DFT results

## α-cristobalite SiO₂(101) surface with 4.9 single silanol groups per nm², band of the O-H stretch of OH bonded to Hf (the higher in wavenumber of 2 such; one mode per cell) at the reacting site after the step Hf-O-H* + SiH3(NiPr2) → Hf-O-SiH3* + HNiPr2 (earlier: HfCl4 binds at O-H and loses Cl as HCl, then H2O replaces the grafted group's Cl with OH, releasing HCl (three times)), computational cell 1.6 nm² in area
r2SCAN+rVV10 results
remark: such values missed their lab check in r2SCAN+rVV10; the product may have lower forms
harmonic vibrational wavenumber ν̃: 3854 cm^-1
band position with Morse anharmonic correction: 3668 cm^-1
harmonic freq. (deuterated, H → D): 2807 cm^-1

## otherwise H-covered Si(001)-2×1, band of the bend of GeH bonded to Ge and two Si (the higher in wavenumber of 2 such; one mode per cell) at the reacting site after the step H2O(g) → OH* + H* (at the two atoms of one dimer (bare Ge and bare Ge)), 2.4 nm² cell
PBEsol results
remark: the product may have lower forms
harmonic vibrational wavenumber ν̃: 541 cm^-1